DFT results

crystal	space group	case	theory	remark	result
AgCuIn	I4/mmm	-	LDA	-	mean atomic volume 17.1 Å3/atom
CaMnF6	C2/m	-	PBEsol	-	mean atomic volume 15.3 Å3/atom
Ir2CoAl4	P4/mmm	-	r2SCAN	-	bulk modulus B0 177 GPa
HfTiP	P-62m	-1% [11-20] uniaxial strain	PBEsol	-	R at 589 nm 59.32 %; real part of the complex refractive index at 589 nm 2.836; absorption index k at 589 nm 3.629; real part of the complex refractive index at 193 nm 2.154; absorption index k at 193 nm 2.103
La2Ru3CoAl4	P-4m2	on the lattice of La2Ru3CoGa4	HSE12s	-	calculated band gap 0.00 eV
MgTaRuAu	F-43m	-	HSE03	-	calculated band gap 0.00 eV
antiperovskite Co4N	-	-	PBEsol	-	real part of the complex refractive index at 589 nm 2.499; real part of the complex refractive index at 193 nm 1.809; absorption index k at 193 nm 1.984
Sc2Hf2Pd9Pt3	C2/m	-	PBEsol	-	mean atomic volume 15.4 Å3/atom
HgGa2Te2Se2	P1	-	r2SCAN	-	shear sound speed (polycrystalline) 1.756 km/s; ΘD (elastic) 188.1 K
Nb2Co2GeSi	Pmc21	-	r2SCAN	-	calculated band gap 0.00 eV
In2PbFeCl6	R-3	-2.4% uniaxial strain along [11-20]	HSE06	-	total magnetic moment per atom 0.40 μB per atom
Mn5Ga2Ge	I-4m2	+1% biaxial strain in the (001) plane	r2SCAN	not the ground state	DOS near EF (about ±0.4 eV) 0.691 states/eV per atom; maximum spin magnetic moment on a single atom 3.880 Bohr magnetons; E_strain 0.823 meV per atom; mean in-plane normal stress in the tension-positive convention 0.983 GPa
BaTiIrGa	F-43m	-	r2SCAN	doubtful: the gap is so narrow that the bands may be crossed or inverted	calculated direct gap Eg,dir 0.534 eV
C14H16Cl2N2O6	P-1	-1.2% biaxial strain in the (100) plane	DD-r2SCANH	-	calculated direct gap Eg,dir 4.128 eV
YCuF6	R-3m	-	SevenNet-0 (machine-learned potential)	without LO-TO splitting	top zone-centre optical mode 578 cm⁻¹
Sr6IrO	P-31m	-0.8% [0001] uniaxial strain	LDA+SOC	-	calculated band gap 0.00 eV